Calculated properties

1. α-cristobalite SiO2(101) with 4.9 single silanols per nm², C atom (in C6H18N3Sn; bonded to 3 H and N; one of 6 alike) of the adsorbed product of the step O-H* + Sn(NMe2)4 → O-Sn(NMe2)3* + HNMe2, coverage 0.61 per nm²: HSE06 ΔSCF on r2SCAN+rVV10 geometries (remark: not checked against measurements; the product may have lower forms) core-level C 1s binding-energy shift (relative to C bonded to 3 H and N in gaseous Sn(NMe2)4) 0.46 eV
2. Ru(0001), with a full layer of H in fcc hollows, C atom (in CHF2; bonded to H and 2 F, and to Ru of the surface) of reacted CF2 (turned into CHF2 (with H from the slab, on Ru)), coverage 0.99 per nm²: RPBE ΔSCF on r2SCAN+rVV10 geometries (remark: not checked against measurements; other products may be lower) core-level C 1s binding-energy shift (relative to C bonded to 2 F in gaseous CF2, after adding the adsorbate-free surface's work function) -5.97 eV
3. 0.5 ML O(3-fold hollow)/Mo(110)-(2×1), C atom (in C2F3O2; bonded to 2 O and C) of reacted CF3COOH (split into C2F3O2 (on Mo) and H (on Mo)), coverage 0.89 per nm²: r2SCAN ΔSCF on r2SCAN+rVV10 geometries (remark: not checked against measurements; other products may be lower) core-level C 1s binding-energy shift (relative to C bonded to 2 O and C in gaseous CF3COOH, after adding the adsorbate-free surface's work function) -3.83 eV, initial-state part of the C 1s shift (relative to C bonded to 2 O and C in gaseous CF3COOH, after adding the adsorbate-free surface's work function) 0.11 eV, final-state (screening) part of the C 1s shift (relative to C bonded to 2 O and C in gaseous CF3COOH, after adding the adsorbate-free surface's work function) -3.94 eV
4. fluorinated monoclinic HfO2(-111) surface (18.3 F/nm²), C atom (bonded to H and 2 C) of intact adsorbed acetylacetone (enol), coverage 0.76 per nm²: r2SCAN ΔSCF on r2SCAN+rVV10 geometries (remark: not checked against measurements; the surface is metastable, as it has a lower form; a bond of the surface opens) core-level C 1s binding-energy shift (relative to C bonded to H and 2 C in gaseous Hacac) 1.83 eV, initial-state part of the C 1s shift (relative to C bonded to H and 2 C in gaseous Hacac) 2.83 eV, final-state (screening) part of the C 1s shift (relative to C bonded to H and 2 C in gaseous Hacac) -1.00 eV
5. corundum (Al2O3), C-N pair (C_Al–N_O), charge -2, atom: C with 1 N at 1.22 Å, part of the defect: HSE06 ΔSCF on r2SCAN geometries (remark: such values missed their lab check) core-level C 1s binding-energy shift (relative to C on Al's site at charge +1) -6.96 eV
6. Si(100)-(2×1), with one H on each dimer atom, C atom (in C3H8N; bonded to 2 H, N and C) of the adsorbed product of the step Si-H* + Hf(NEtMe)4 → Si-NEtMe* + HfH(NEtMe)3, coverage 0.85 per nm²: r2SCAN ΔSCF on r2SCAN+rVV10 geometries (remark: not checked against measurements; the product may have lower forms) core-level C 1s binding-energy shift (relative to C bonded to 2 H, N and C in gaseous Hf(NEtMe)4) -0.68 eV, initial-state part of the C 1s shift (relative to C bonded to 2 H, N and C in gaseous Hf(NEtMe)4) 0.73 eV, final-state (screening) part of the C 1s shift (relative to C bonded to 2 H, N and C in gaseous Hf(NEtMe)4) -1.41 eV
7. (0001) surface of β-Si3N4 with NH2 and NH coverages of 6.0 and 6.0 nm⁻², C atom (in C10H24MoN3; bonded to 3 H and N; one of 2 alike) of the adsorbed product of the step N-H* + Mo(NtBu)2(NMe2)2 → N-Mo(NtBu)2(NMe2)* + HNMe2, coverage 0.67 per nm²: r2SCAN ΔSCF on r2SCAN+rVV10 geometries (remark: not checked against measurements; the product may have lower forms) core-level C 1s binding-energy shift (relative to C bonded to 3 H and N in gaseous Mo(NtBu)2(NMe2)2) -1.01 eV, initial-state part of the C 1s shift (relative to C bonded to 3 H and N in gaseous Mo(NtBu)2(NMe2)2) -0.08 eV, final-state (screening) part of the C 1s shift (relative to C bonded to 3 H and N in gaseous Mo(NtBu)2(NMe2)2) -0.93 eV